crystal	space group	system	theory	remark	result	observed
SrCaAg2	-	(110) film, about 11 Å thick	HSE06	-	computed band gap 0.0 eV	-
Zn₃Mo₂O₉	P2₁/m	point defect Pt_Zn (site 2 of 3), 1 in 6	LAK	-	computed width of the largest electronic gap close to E_F 2.131 eV; computed occupied-unoccupied gap 2.131 eV	-
ordered CoGa₀.₅Al₀.₅	-	(110) slab, about 8 Å thick	PBEsol	-	density of electronic states g(E) within roughly 0.2 eV on either side of the Fermi level 0.792 states/eV per atom	-
Sc₂CrC₂	C2/m	-	LDA	doubtful: it includes the strain energy of another functional's geometry	heat of formation -0.5 eV/atom	-
ilmenite nickel titanium trioxide	R3̄	point defect Hf_Ni, 1 in 8	r²SCAN0	not the ground state	computed width of the largest electronic gap close to E_F 3.663 eV; computed occupied-unoccupied gap 0.000 eV; total spin moment m_s of the cell 12 μ_B; maximum site-projected spin moment 1.756 μ_B	-
Ba3SrTa2O9	P-3m1	-	DD-RSH-CAM	-	computed band gap 6.0 eV	-
MgYPt₂	Fm3̄m	-	r²SCAN+D3(BJ)+SOC	-	density of electronic states g(E) within roughly 0.4 eV on either side of the Fermi level 0.442 states/eV per atom	-
LiVPO5	Pnma	Zn substituting for Li, 1 in 4	PBEsol	-	total spin moment m_s of the cell 5 μ_B; maximum site-projected spin moment 1.232 μ_B	-
TiW2AgAl5	Fmm2	(010) surface, 13.5 Å film	WC	-	density of electronic states g(E) within roughly 0.2 eV on either side of the Fermi level 0.699 states/eV per atom	-
TaNiGa	P6̄m2	-	PET-OMat-S (machine-learned potential)	without LO-TO splitting	highest Γ-point phonon frequency 276 1/cm	-
Y₂GeCl₂	-	neutral point defect Cl_Ge in a sheet, 45-atom cell, from the pure elements	PET-OMAD-S (machine-learned potential)	-	defect formation enthalpy ΔH_f -1.5 eV	-
RuRh₃Co₅	Fmm2	-	PBEsol	-	computed band gap 0.0 eV	-
HfTa₅Mo₄	P4/mmm	(110) facet, 4.5 Å film	HSE06	-	computed band gap 0.0 eV	-
MgPb₃SnS₅	Cm	neutral point defect Mgᵢ, 30-atom cell, from the pure elements	vdW-DF3-opt1	doubtful: it includes the strain energy of another functional's geometry	defect formation enthalpy ΔH_f 0.2 eV	-
ordered Ta₀.₅Nb₀.₅O₂	I4₁	neutral point defect V_O (site 4 of 4), 24-atom cell, from the pure elements	LDA	doubtful: it includes the strain energy of another functional's geometry	defect formation enthalpy ΔH_f 6.9 eV	-
Ru5Pt4	I4/mmm	(100) surface, 8.1 Å film	PBEsol	-	E_surf 3.0 J/m2	-
LiTaO₃ (lithium metatantalate)	P1̄	point defect F_O (site 2 of 3), 1 in 18	PBEsol	-	computed width of the largest electronic gap close to E_F 3.693 eV; computed occupied-unoccupied gap 0.248 eV	undoped LiTaO3 (R3c): band gap 4.6 eV
ZrTaC₂	Pmmn	(010) facet, 4.6 Å film	mBEEF	-	WF 3.1 eV	-
RbNaCdO2	-	(001) film, about 7 Å thick (on the ordered crystal's own axes)	LDA	-	electron affinity 2.8 eV	-
Hf₃Co₂Ga₄	P6̄	point defect Sn_Ga (9-fold site), 12.5% Sn	HSE06	-	density of electronic states g(E) within roughly 0.4 eV on either side of the Fermi level 0.293 states/eV per atom	-
Co2Pt	I4/mmm	neutral C interstitial, 27-atom cell, Pt-rich	HSE06	doubtful: it includes the strain energy of another functional's geometry	defect formation enthalpy ΔH_f 2.0 eV	-
MgHf₂Ni₄Al	P3̄m1	(101̄0) facet, 3.6 Å film	LDA	doubtful: it includes the strain energy of another functional's geometry	E_surf 3.0 J/m2	-
MgCdSe2	P3m1	neutral Cd vacancy (site 1 of 3), 48-atom cell, from the pure elements	LDA	doubtful: it includes the strain energy of another functional's geometry	defect formation enthalpy ΔH_f 3.7 eV	-
ordered Ga₀.₂₅Al₀.₇₅As₀.₂₅P₀.₂₅Sb₀.₅	Cm	-	r2SCAN	-	mean atomic volume 25 Å3/atom	-